{"compound": "Mo2P3As", "space_group": "Cm", "system": "(010) surface, 4.7 Å film", "method": "GGA-PBEsol", "surface energy [J/m²]": 2.3}
{"compound": "orthorhombic Fe3Ir(100) surface", "space_group": "Pmmn", "system": "d_slab = 6.0 Å", "method": "HISS", "remark": "doubtful: it includes the strain energy of another functional's geometry", "surface energy [J/m²]": 0.9}
{"compound": "monoclinic Ti6C3N2(110) surface", "space_group": "C2/m", "system": "d_slab = 4.3 Å", "method": "GGA-PBEsol", "surface energy [J/m²]": 3.0}
{"compound": "tetragonal Pt2CuAl(100) surface", "space_group": "I4/mmm", "system": "d_slab = 6.0 Å", "method": "r²SCAN+SOC", "surface energy [J/m²]": 2.0}
{"compound": "Nb2C", "space_group": "P-3m1", "system": "(11-20) surface, 7.8 Å film", "method": "GGA-PBEsol", "surface energy [J/m²]": 3.3}
{"compound": "FeTeO3F", "space_group": "P21/c", "system": "(001) surface, 6.2 Å film", "method": "HSE", "remark": "not the ground state", "surface energy [J/m²]": 1.0}
{"compound": "tetragonal Ti2Ni2Al(100) surface", "space_group": "P4/mbm", "system": "d_slab = 10.1 Å", "method": "HSE12s", "remark": "doubtful: it includes the strain energy of another functional's geometry", "surface energy [J/m²]": 2.5}
{"compound": "tetragonal SrIrSi(100) surface", "space_group": "P4/nmm", "system": "d_slab = 12.2 Å", "method": "r²SCAN+SOC", "surface energy [J/m²]": 1.2}
{"compound": "orthorhombic Cd5S3Se2(010) surface", "space_group": "Imm2", "system": "d_slab = 10.5 Å", "method": "HSE", "surface energy [J/m²]": 0.3}
{"compound": "antifluorite rubidium oxide(110) surface", "space_group": "Fm-3m", "system": "d_slab = 4.7 Å", "method": "HSE", "surface energy [J/m²]": 0.2}
{"compound": "monoclinic Sr3RuC4(010) surface", "space_group": "C2/m", "system": "d_slab = 3.7 Å", "method": "HSE", "remark": "doubtful: it includes the strain energy of another functional's geometry", "surface energy [J/m²]": 0.8}
{"compound": "orthorhombic Ir2Si(010) surface", "space_group": "Pnma", "system": "d_slab = 8.0 Å", "method": "r²SCAN+SOC", "remark": "doubtful: it includes the strain energy of another functional's geometry", "surface energy [J/m²]": 2.4}
{"compound": "orthorhombic Mg4La2IrRh(010) surface", "space_group": "Amm2", "system": "d_slab = 8.3 Å", "method": "HSE", "remark": "doubtful: it includes the strain energy of another functional's geometry", "surface energy [J/m²]": 1.0}
{"compound": "tetragonal YbNi4As2(001) surface", "space_group": "P42/mnm", "system": "d_slab = 9.2 Å", "method": "GGA-PBEsol", "surface energy [J/m²]": 1.8}
{"compound": "tetragonal Ti2Au3(100) surface", "space_group": "P4/nmm", "system": "d_slab = 11.8 Å", "method": "r²SCAN", "remark": "doubtful: it includes the strain energy of another functional's geometry", "surface energy [J/m²]": 1.9}
{"compound": "monoclinic Pd3InSn(100) surface", "space_group": "C2/m", "system": "d_slab = 19.4 Å", "method": "SevenNet-0 (machine-learned potential)", "surface energy [J/m²]": 0.7}